With ωB97M-V//ωB97X-D3(BJ), we obtain for gaseous FeO(OH) (name: hydroxooxoiron) a Fe 3d weight in the excess-electron MO of the relaxed anion of 99 % and a r_rms of the extra electron's orbital in the relaxed anion of 0.8 Å.
With ωB97M-V//ωB97X-D3(BJ), we obtain for gaseous FeOBr (name: bromooxoiron) a Fe 3d weight in the excess-electron MO of the relaxed anion of 100 % and a r_rms of the extra electron's orbital in the relaxed anion of 0.8 Å.
Calculations on gaseous FeCl3 (name: iron trichloride) with ωB97M-V//ωB97X-D3(BJ) yield a Fe 3d weight in the excess-electron MO of the relaxed anion of 90 %, a Fe 4s weight in the excess-electron MO of the relaxed anion of 8 % and a r_rms of the extra electron's orbital in the relaxed anion of 0.9 Å.
With ωB97M-V//ωB97X-D3(BJ), we obtain for gaseous FeBr(CO)3 (name: bromotricarbonyliron) a Fe 3d weight in the excess-electron MO of the relaxed anion of 67 %, a C 2s weight in the excess-electron MO of the relaxed anion of 10 %, a C 2p weight in the excess-electron MO of the relaxed anion of 8 %, a Br 4p weight in the excess-electron MO of the relaxed anion of 7 % and a r_rms of the extra electron's orbital in the relaxed anion of 1.4 Å.